Simulation summary

Q: What does r2SCAN molecular dynamics give for the recoil ejection of Hf from the surface of bare a-HfO2 surface (kick along the outward normal to the Hf atom, which has 5 Hf-O bonds to the surface and lies 1.85 Å below the highest atom, 1.19 nm² cell at 0 K, one trajectory after a recoil of 19.41 eV, the departing fragment being the kicked atoms with any ligands that hung on them, less any that have broken away) (remark: may be off, as the trajectory didn't conserve energy well; a learned potential made the glass)?
A: The upward displacement of the departing fragment at t = 136.15 fs is 3.51 Å, the upward displacement of the departing fragment at t = 196.42 fs is 4.01 Å and the upward displacement of the departing fragment at t = 253.88 fs is 4.51 Å.